crystal, space group, case, functional, remark, result
strontium aluminum niobate, "Fm-3m, no. 225", "Sr-site Ta, 1 out of 8", HSE06, -, calculated widest gap near the Fermi level 2.446 eV; calculated gap between filled and empty levels 1.760 eV; net spin moment of the cell 1 μB
PdAu6Cu, "P4/mmm, no. 123", "neutral interstitial O, supercell of 32 atoms", HSE06, -, density of states within about 0.4 eV of the Fermi level 0.238 states/eV per atom
CaZn3Ga(100) surface, "I4mm, no. 107", 8.3 Å thick layer, PBEsol, -, surface energy 1.0 J/m²
Au7CuIn2Sb2, C2/m, "neutral Cu interstitial, 24-atom cell", r²SCAN, "doubtful: the cells may differ in a second way, such as a distortion that only some of them made, so their differences needn't come from the stated change", density of states within about 0.4 eV of the Fermi level 0.375 states/eV per atom
YLuGe2O7, "C2, no. 5", "neutral interstitial H, supercell of 33 atoms", PBEsol, -, largest shift of a host atom 0.793 Å
Ru2CoPtAl4, "Cmmm, no. 65", -, r²SCAN, -, lattice constant a 5.958 Å; lattice constant b 11.70 Å; lattice constant c 3.005 Å
melilite-type Sr2CuSi2O7, -, -, LDA, -, magnetic moment 0.1 μB per atom
HfZr2SnO8, "P-42m, no. 111", -, AM05, -, formation energy -3.0 eV per atom
Ta4WMn5, "P4/mmm, no. 123", -, PBEsol, -, bulk modulus 269 GPa
Ca4In2O, "I41/amd, no. 141", "Ca-site Sr (13-fold site), 1 out of 16", SG4, doubtful: it includes the strain energy of another functional's geometry, substitution energy 0.4 eV
Ni2PdSn4, C2/m, -, PBEsol, -, volume 19 Å³ per atom
TiMoAuAl, "Pmmm, no. 47", "Ti-site Nb, 1 out of 8", r²SCAN, -, density of states within about 0.4 eV of the Fermi level 0.564 states/eV per atom
HfZrGe2As2, "P4mm, no. 99", "neutral interstitial Xe, 24-atom supercell, elemental reference states", r2SCAN+rVV10, -, formation energy 8.6 eV
TiAgCuAl9, "P4mm, no. 99", "Al-site Sn (next to 8 Al, 2 Cu and 2 Ti), 1 out of 36", HSE06, -, substitution energy 0.7 eV
Zr2AuGe2, P4/mbm, "Hf substituting for Zr, 1 in 12", r²SCAN, -, lattice constant a 6.865 Å; lattice constant c 3.898 Å; mean distance from the doped site to its 6 nearest neighbours 2.818 Å; change in volume per atom -0.213 %
KCu3Se2, C2/m, "neutral K interstitial, 36-atom cell, from the pure elements", LDA, doubtful: it includes the strain energy of another functional's geometry, formation energy 0.9 eV
MnFe2B(100) surface, "I-4, no. 82", 8.3 Å thick layer, r²SCAN, -, work function 4.2 eV
CuInSn(101) surface, "P42/mmc, no. 131", 14.6 Å thick layer, r²SCAN, -, mean distance to the nearest neighbour 2.722 Å; distance between the film's outermost nuclei 12.96 Å; shortest distance between two atoms 2.677 Å
Hf6Zn4InPb, I4/mmm, -, LDA, doubtful: it includes the strain energy of another functional's geometry, energy of mixing from Hf3Zn2In and Hf3Zn2Pb in the P4/mmm structure -0.219 meV/atom
diamond cubic elemental tin, -, "substitutional C dopant, 1 out of 32", r²SCAN, -, lattice constant a 6.467 Å; mean distance from the doped site to its 4 nearest neighbours 2.296 Å; change in volume per atom -4.494 %
CaCo4In6(001) surface, "I-42m, no. 121", 4.8 Å thick layer, HISS, -, calculated band gap 0.0 eV
dirhodium trioxide(II), -, "(100) face, 10.8 Å thick layer", PBEsol, -, electron affinity 4.4 eV
ThSi2-type yttrium disilicide, "I41/amd, no. 141", "Si-site Re, 1 out of 20", r2SCAN+SOC, -, density of states within about 0.4 eV of the Fermi level 0.429 states/eV per atom
YPdAs, "P4/nmm, no. 129", -, SOGGA, -, density of states within about 0.4 eV of the Fermi level 0.183 states/eV per atom